Simulation summary

anatase cell of 16 TiO2 units with 1 of its titanium atoms replaced by carbon, stress-free, space group P1 | r2SCAN+rVV10 (remark: not checked against measurements) | mean bond length of Ti 1.933 Å | shortest bond of Ti 1.759 Å | effective coordination number of Ti 5.6 | largest displacement of Ti from its ideal site 0.19 Å | mean bond length of C 1.283 Å | shortest bond of C 1.253 Å
rutile TiO2 codoped with 1 Be_Ti and 1 W_Ti per 16 f.u., lowest arrangement found, stress-free, space group P1 | r2SCAN+rVV10 (remark: not checked against measurements; the rutile cell is partly reconstructed; the rutile cell can't hold a distortion that may lower it) | mean bond length of Ti 1.944 Å | shortest bond of Ti 1.792 Å | effective coordination number of Ti 5.7 | largest displacement of Ti from its ideal site 0.22 Å | mean bond length of W 1.893 Å | shortest bond of W 1.771 Å
rutile TiO2 codoped with 2 La_Ti and 1 W_Ti per 16 f.u., lowest arrangement found, stress-free, space group P1 | r2SCAN+rVV10 (remark: not checked against measurements; the rutile cell is partly reconstructed; the rutile cell can't hold a distortion that may lower it) | mean bond length of Ti 1.925 Å | shortest bond of Ti 1.788 Å | effective coordination number of Ti 5.2 | largest displacement of Ti from its ideal site 0.58 Å | mean bond length of W 1.886 Å | shortest bond of W 1.775 Å
tetragonal (P42/nmc) HfO2 with Ti on 6.25% of the cation sites, clamped to the polar phase's (111) plane at -2% biaxial strain, in its own lowest orientation, one quasi-random Hf30Ti2O64 cell | r2SCAN+rVV10 (remark: the tetragonal cell is distorted, and is tetragonal only on average) | mean bond length of Ti 1.943 Å
α-PbO2-type (TiO2)_16 cell with Lu occupying 1 and Ta occupying 1 of the Ti positions, lowest arrangement found, stress-free, space group P1 | r2SCAN+rVV10 (remark: not checked against measurements; the α-PbO2-type cell's phonons weren't tested) | mean bond length of Ti 1.940 Å | effective coordination number of Ti 5.5 | mean bond length of Ta 1.977 Å | effective coordination number of Ta 5.7 | mean bond length of Lu 2.145 Å | effective coordination number of Lu 5.8